At the RPBE level, a sheet of TaS2 [R-3m] (1 layer) shows a density of states within about 0.2 eV of the Fermi level of 0.492 states/eV per atom.

According to optB88-vdW, ZrTe2 [P-3m1] has a density of states within about 0.2 eV of the Fermi level of 0.330 states/eV per atom and a mean Fermi velocity of 5.259 10⁵ m/s.

At the r²SCAN level, a P_C center in NbHfC2 [No. 156] (1 of 18 replaced) shows a substitution energy of 0.46 eV.

At the LDA level, a Sn_Al center in AlCu6Ir [No. 166] (1 of 4 replaced) shows a substitution energy of 1.01 eV.

According to PBE+SOC, ordered In0.8Al0.2As [No. 82] (remark: doubtful: it includes the strain energy of another functional's geometry) has a formation energy of -0.31 eV per atom.

At the LDA level, a (100) slab of AlSb [No. 119] (13.7 Å thick layer) shows a density of states within about 0.2 eV of the Fermi level of 0.407 states/eV per atom.

According to HSE06, a (100) slab of Te5Se [No. 5] (5.9 Å thick layer) has an electron affinity of 4.93 eV.

At the revPBE level, a Cl_Te center in ordered Cd0.75Zn0.25Se0.75Te0.25 [No. 156] (1 of 4 replaced) (remark: doubtful: it includes the strain energy of another functional's geometry) shows a substitution energy of 0.35 eV.